crystal & space group & functional & remark & maximum zone-center phonon frequency (no LO-TO splitting) [1/cm] \\
\hline
Ga6Si5 & R-3c, No. 167 & r2SCAN & without LO-TO splitting & 426 \\